Simulation summary

Within PET-OMat-S (machine-learned potential), hexagonal K5AgS3 (P-62m) (under biaxial strain of +1% in the (0001) plane) is found to have an energy relative to the unstrained cell of 1.124 meV/atom and a mean in-plane stress, positive in tension of 0.506 GPa.
zinc-blende aluminum monophosphide (F-43m) (under biaxial strain of -3% in the (110) plane) was studied in DFT-PBEsol, where its energy relative to the unstrained cell equals 20.19 meV/atom and its mean in-plane stress, positive in tension equals -5.268 GPa.